* A-type lanthanum sesquioxide, defect pair of Zr replacing La and Si replacing La, charge +1, spin 1/2, about Cs symmetry, nucleus: O with 1 Si at 1.65 Å, 1 Zr at 2.45 Å and 2 La at 2.62 Å, 2.45 Å from the atom with the most spin: DFT-HSE06 (remark: this charge is never the stable one) PAW-sphere p spin population of the atom 0.002 electrons